HgAuSeF (P2₁/m, no. 11) was studied in r2SCAN, where its net magnetic moment equals 0.0 μB/atom.